single S adatom on the Ni(100) surface
functional: RPBE
remark: the same calculation in r2SCAN+rVV10 missed its lab check on barriers
hopping diffusion barrier in the easiest direction: 1.062 eV

single Cr adatom on the Ir(100) surface
functional: r2SCAN+rVV10
remark: this method missed its lab check on barriers; functionals disagree on its spin
hopping diffusion barrier in the easiest direction: 0.774 eV

isolated W adatom on W-doped Ru(0001) (25% substitution in the first layer)
functional: GGA-PBEsol
remark: not checked against measurements; the added element's arrangement is assumed
hopping diffusion barrier in the easiest direction: 1.082 eV

single Co adatom on the Ta(110) surface whose outermost layer is one-quarter Si
functional: RPBE
remark: not checked against measurements; the adatom is metastable, as it's lower once it enters or rearranges the surface; probably depends on the cell's size; the added element's arrangement is assumed
hopping diffusion barrier in the easiest direction: 1.115 eV
barrier for exchange with a surface atom: 0.503 eV